Within HSE06 on r2SCAN geometries, an O atom (bonded to 1 In and 2 Ga; to 1 In and 3 Ga without the defect; 2.86 Å from the defect) at an O vacancy holding one H (charge +1; as H on metal; the missing O was bonded to 1 In, 1 Ga and 1 Zn; nearest metals Ga at 1.9 Å, In at 2.2 Å, Zn at 2.2 Å, Ga at 3.4 Å and Ga at 3.6 Å) in In-Ga-Zn oxide (amorphous, 1:4:1 metal atomic ratio) (remark: such values missed their lab check; a learned potential made the glass) is found to have an electric quadrupole coupling constant C_Q of the O-17 nucleus of 3.45 MHz.
An O atom (bonded to 2 In and 2 Zn; 3.88 Å from the defect) at interstitial H (charge -1; as a hydroxyl; nearest metals Zn at 2.5 Å, In at 2.6 Å, In at 2.6 Å, In at 2.7 Å and In at 3.1 Å) in amorphous In-Zn oxide (In:Zn = 5:1) was studied in r²SCAN (remark: such values missed their lab check; a learned potential made the glass; it may ionize in a larger cell; metals trap two of the electrons, and in HSE06 such forms are almost never as stable as charge +1; includes a lasting rearrangement of the glass), where its electric quadrupole coupling constant C_Q of the O-17 nucleus equals 3.64 MHz and its EFG asymmetry parameter η equals 0.41.
An O atom (bonded to 1 In and 2 Ga; 3.97 Å from the defect) at an O vacancy (charge +2; the missing O was bonded to 2 In and 1 Ga; nearest metals Ga at 2.1 Å, In at 2.2 Å, In at 2.4 Å, Ga at 2.9 Å and Ga at 3.4 Å) in amorphous oxide of In and Ga in the atomic ratio 1:2 was studied in r²SCAN (remark: such values missed their lab check; a learned potential made the glass), where its electric quadrupole coupling constant C_Q of the O-17 nucleus equals 4.65 MHz and its EFG asymmetry parameter η equals 0.49.
Within LAK on r2SCAN geometries, an O atom (bonded to 4 Ga; 2.91 Å from the defect) at an O vacancy holding one H (charge +1; as H on metal; the missing O was bonded to 3 Ga; nearest metals Ga at 1.7 Å, Ga at 2.7 Å, Ga at 2.8 Å, Ga at 3.1 Å and Ga at 3.4 Å) in amorphous oxide of Ga and Zn in the atomic ratio 5:1 (remark: such values missed their lab check; a learned potential made the glass) is found to have an electric quadrupole coupling constant C_Q of the O-17 nucleus of 2.93 MHz.
An O atom (bonded to 4 Zn; 2.41 Å from the defect) at interstitial H (charge -1; as a hydroxyl; nearest metals Zn at 2.5 Å, In at 2.5 Å, Zn at 2.5 Å, In at 2.9 Å and Zn at 3.1 Å) in amorphous In-Zn oxide (In:Zn = 2:1) was studied in HSE06 on r2SCAN geometries (remark: such values missed their lab check; a learned potential made the glass; it may ionize in a larger cell; metals trap two of the electrons, and in HSE06 such forms are almost never as stable as charge +1), where its electric quadrupole coupling constant C_Q of the O-17 nucleus equals 2.54 MHz.
An O atom (bonded to 2 Ga and 1 Zn; 2.57 Å from the defect) at an O vacancy holding two H (charge 0; as two H on metals; the missing O was bonded to 2 Ga and 1 Zn; nearest metals Ga at 1.7 Å, Zn at 1.8 Å, Ga at 2.1 Å, Ga at 3.0 Å and Ga at 3.3 Å) in amorphous oxide of Ga and Zn in the atomic ratio 2:1 was studied in HSE06 on r2SCAN geometries (remark: such values missed their lab check; a learned potential made the glass), where its electric quadrupole coupling constant C_Q of the O-17 nucleus equals 5.63 MHz.
Within r²SCAN, an O atom (neighbours Zn at 1.89 Å (which has 4 O), Zn at 1.96 Å (4 O), Zn at 2.07 Å (5 O), In at 2.24 Å (6 O); 3.65 Å from the defect) at an O vacancy holding one H (charge -1; as H on metal; the missing O was bonded to 2 In and 2 Zn; nearest metals Zn at 1.8 Å, In at 2.3 Å, In at 2.4 Å, Zn at 2.7 Å and Zn at 3.6 Å) in amorphous oxide of In and Zn in the atomic ratio 1:5 (remark: such values missed their lab check; a learned potential made the glass; it may ionize in a larger cell; metals trap two of the electrons, and in HSE06 such forms are almost never as stable as charge +1) is found to have an electric quadrupole coupling constant C_Q of the O-17 nucleus of -2.84 MHz and an EFG asymmetry parameter η of 0.52.
An O atom (neighbours Zn at 1.97 Å (which has 4 O), Zn at 2.11 Å (4 O), In at 2.18 Å (5 O), In at 2.26 Å (6 O); 2.54 Å from the defect) at interstitial H (charge -1; as H on metal; nearest metals Zn at 1.6 Å, In at 1.9 Å, Zn at 2.4 Å, Zn at 3.1 Å and Zn at 3.4 Å) in amorphous oxide of In and Zn in the atomic ratio 1:3 was studied in LAK on r2SCAN geometries (remark: such values missed their lab check; a learned potential made the glass; usually not the lowest form at this charge; the sign means little, as η is near 1), where its electric quadrupole coupling constant C_Q of the O-17 nucleus equals 1.69 MHz and its EFG asymmetry parameter η equals 0.95.
Within HSE06 on r2SCAN geometries, an O atom (bonded to 4 In; 3.48 Å from the defect) at an O vacancy holding one H (charge -1; as H on metal; the missing O was bonded to 4 In; nearest metals In at 2.0 Å, In at 2.3 Å, In at 2.3 Å, In at 2.3 Å and In at 3.6 Å) in amorphous In-Ga oxide (In:Ga = 3:1) (remark: such values missed their lab check; a learned potential made the glass; it may ionize in a larger cell; metals trap two of the electrons, and in HSE06 such forms are almost never as stable as charge +1) is found to have an electric quadrupole coupling constant C_Q of the O-17 nucleus of -2.45 MHz.
Within LAK on r2SCAN geometries, an O atom (bonded to 1 In and 2 Ga; to 2 In and 2 Ga without the defect; 3.00 Å from the defect) at interstitial H (charge -1; as H on metal; nearest metals Zn at 1.6 Å, Ga at 1.8 Å, In at 3.1 Å, In at 3.3 Å and In at 3.3 Å) in In-Ga-Zn oxide (amorphous, 3:1:1 metal atomic ratio) (remark: such values missed their lab check; a learned potential made the glass; usually not the lowest form at this charge) is found to have an electric quadrupole coupling constant C_Q of the O-17 nucleus of 5.29 MHz.
An O atom (bonded to 1 In, 1 Ga and 1 Zn; 2.72 Å from the defect) at an O vacancy with one H 2.2 Å away (charge -1; as H on metal; the missing O was bonded to 1 Ga and 2 Zn; the metals nearest to the vacant site are Zn at 1.6 Å, Ga at 1.7 Å, Zn at 1.7 Å, Zn at 2.7 Å and Zn at 3.3 Å) in am-InGaZnO$_4$ was studied in r²SCAN (remark: such values missed their lab check; a learned potential made the glass; it may ionize in a larger cell; metals trap two of the electrons, and in HSE06 such forms are almost never as stable as charge +1), where its electric quadrupole coupling constant C_Q of the O-17 nucleus equals 4.35 MHz and its EFG asymmetry parameter η equals 0.61.
An O atom (bonded to 4 In at 2.12 to 2.24 Å) in In-Ga-Zn oxide (amorphous, 2:1:1 metal atomic ratio) (sample 8, generated by quenching, no defect introduced) was studied in r2SCAN with semicore states (remark: such values missed their lab check; a learned potential made the glass), where its electric quadrupole coupling constant C_Q of the O-17 nucleus equals -2.35 MHz.
An O atom (bonded to 4 In; 3.13 Å from the defect) at an O vacancy holding one H (charge +1; as H on metal; the missing O was bonded to 4 In; nearest metals In at 2.0 Å, In at 2.3 Å, In at 2.4 Å, In at 2.8 Å and In at 4.0 Å) in am-In$_2$O$_3$ was studied in HSE06 on r2SCAN geometries (remark: such values missed their lab check; a learned potential made the glass), where its electric quadrupole coupling constant C_Q of the O-17 nucleus equals 3.70 MHz.
Within LAK on r2SCAN geometries, an O atom (bonded to 2 In and 2 Zn; 2.61 Å from the defect) at an O vacancy holding one H (charge +1; as H on metal; the missing O was bonded to 3 In and 1 Zn; nearest metals In at 2.0 Å, In at 2.1 Å, Zn at 2.5 Å, In at 2.6 Å and Zn at 3.2 Å) in amorphous In-Ga-Zn oxide (In:Ga:Zn = 2:1:3) (remark: such values missed their lab check; a learned potential made the glass; the sign means little, as η is near 1) is found to have an electric quadrupole coupling constant C_Q of the O-17 nucleus of -2.80 MHz.
Within LAK on r2SCAN geometries, an O atom (bonded to 3 Ga; 3.10 Å from the defect) at an O vacancy (charge +2; the missing O was bonded to 3 Ga; nearest metals Ga at 1.9 Å, Ga at 1.9 Å, Ga at 2.0 Å, Ga at 3.1 Å and Ga at 3.2 Å) in am-Ga$_2$O$_3$ (remark: such values missed their lab check; a learned potential made the glass) is found to have an electric quadrupole coupling constant C_Q of the O-17 nucleus of 6.16 MHz.
Within r²SCAN, an O atom (bonded to 1 In and 2 Ga; 3.57 Å from the defect) at an O vacancy holding two H (charge +2; as one H on metal and a hydroxyl; the missing O was bonded to 1 In and 2 Zn; nearest metals Zn at 1.9 Å, Zn at 2.0 Å, In at 2.1 Å, In at 3.3 Å and Ga at 3.4 Å) in In-Ga-Zn oxide (amorphous, 3:1:2 metal atomic ratio) (remark: such values missed their lab check; a learned potential made the glass) is found to have an electric quadrupole coupling constant C_Q of the O-17 nucleus of 4.19 MHz and an EFG asymmetry parameter η of 0.61.
Within r²SCAN, an O atom (bonded to 3 In and 1 Zn; 3.45 Å from the defect) at interstitial H (charge -1; as a hydroxyl; nearest metals Ga at 2.3 Å, Zn at 2.4 Å, In at 2.7 Å, Zn at 2.8 Å and In at 2.9 Å) in In-Ga-Zn oxide (amorphous, 5:1:3 metal atomic ratio) (remark: such values missed their lab check; a learned potential made the glass; it may ionize in a larger cell; metals trap two of the electrons, and in HSE06 such forms are almost never as stable as charge +1; includes a lasting rearrangement of the glass; the sign means little, as η is near 1) is found to have an electric quadrupole coupling constant C_Q of the O-17 nucleus of 2.54 MHz and an EFG asymmetry parameter η of 0.96.
An O atom (bonded to 1 In and 3 Zn; 3.35 Å from the defect) at interstitial H (charge +1; as a hydroxyl; nearest metals Zn at 2.4 Å, Zn at 2.4 Å, Zn at 2.5 Å, Zn at 2.6 Å and In at 2.8 Å) in amorphous oxide of In and Zn in the atomic ratio 1:2 was studied in r²SCAN (remark: such values missed their lab check; a learned potential made the glass; the sign means little, as η is near 1), where its electric quadrupole coupling constant C_Q of the O-17 nucleus equals -2.10 MHz and its EFG asymmetry parameter η equals 0.99.
An O atom (bonded to 4 Zn; 3.21 Å from the defect) at an O vacancy holding one H (charge -1; as H on metal; the missing O was bonded to 2 Ga and 1 Zn; nearest metals Ga at 1.6 Å, Zn at 2.0 Å, Ga at 2.9 Å, Zn at 3.0 Å and Zn at 3.3 Å) in amorphous oxide of Ga and Zn in the atomic ratio 1:5 was studied in LAK on r2SCAN geometries (remark: such values missed their lab check; a learned potential made the glass; metals trap two of the electrons, and in HSE06 such forms are almost never as stable as charge +1), where its electric quadrupole coupling constant C_Q of the O-17 nucleus equals -2.23 MHz.
Within LAK on r2SCAN geometries, an O atom (bonded to 3 Ga at 1.81 to 1.89 Å) in amorphous oxide of In and Ga in the atomic ratio 1:5 (sample 8, generated by quenching, no defect introduced) (remark: such values missed their lab check; a learned potential made the glass) is found to have an electric quadrupole coupling constant C_Q of the O-17 nucleus of 4.48 MHz.
An O atom (bonded to 2 In and 1 Ga; 3.17 Å from the defect) at interstitial H (charge -1; as H on metal; nearest metals Ga at 1.9 Å, Ga at 2.0 Å, In at 2.0 Å, Zn at 2.6 Å and In at 3.3 Å) in In-Ga-Zn oxide (amorphous, 2:3:1 metal atomic ratio) was studied in LAK on r2SCAN geometries (remark: such values missed their lab check; a learned potential made the glass; usually not the lowest form at this charge), where its electric quadrupole coupling constant C_Q of the O-17 nucleus equals 4.92 MHz.
Within r²SCAN, an O atom (of a hydroxyl; neighbours Ga at 1.93 Å (which has 5 O), In at 2.21 Å (6 O), Ga at 2.34 Å (5 O); H at 0.983 Å; 0.98 Å from the defect) at interstitial H (charge +1; as a hydroxyl; nearest metals Ga at 2.4 Å, In at 2.6 Å, Ga at 2.8 Å, Ga at 2.9 Å and In at 3.0 Å) in amorphous oxide of In and Ga in the atomic ratio 2:1 (remark: such values missed their lab check; a learned potential made the glass; the sign means little, as η is near 1) is found to have an electric quadrupole coupling constant C_Q of the O-17 nucleus of -5.24 MHz and an EFG asymmetry parameter η of 1.
Within HSE06 on r2SCAN geometries, an O atom (bonded to 2 Ga and 2 Zn; 2.65 Å from the defect) at interstitial H (charge +1; as a hydroxyl; nearest metals Ga at 2.4 Å, Zn at 2.6 Å, Zn at 2.6 Å, Ga at 2.6 Å and Zn at 2.7 Å) in amorphous Ga-Zn oxide (Ga:Zn = 1:1) (remark: such values missed their lab check; a learned potential made the glass; the sign means little, as η is near 1) is found to have an electric quadrupole coupling constant C_Q of the O-17 nucleus of -3.35 MHz.
An O atom (bonded to 1 In, 1 Ga and 1 Zn; 2.92 Å from the defect) at interstitial H (charge +1; as a hydroxyl; nearest metals Zn at 2.3 Å, Ga at 2.6 Å, Ga at 2.7 Å, In at 2.9 Å and Zn at 2.9 Å) in amorphous In-Ga-Zn oxide (In:Ga:Zn = 1:1:4) was studied in r²SCAN (remark: such values missed their lab check; a learned potential made the glass), where its electric quadrupole coupling constant C_Q of the O-17 nucleus equals 4.53 MHz and its EFG asymmetry parameter η equals 0.73.